crystal, symmetry, system, method, result
BSe, R3m, "sheet, 2 layers", rVV10, hole effective mass (harmonic mean over directions) 4.873 m_0
MnFe6Co, I4/mmm, -, r²SCAN, DOS within ~0.4 eV of EF 0.703 states/eV per atom; spin polarisation near the Fermi level -58.46 %; highest spin magnetic moment among all atomic sites 3.316 μ_B
GaInPd₁₂W₂, #139, -, PET-OMat-S (machine-learned potential), bulk modulus B 169 GPa
CuAu₃Ba₂As₄, #21, "Cd_Au (5-fold site), site fraction 1/9", PET-OMAD-S (machine-learned potential), ΔE_sub 0.25 eV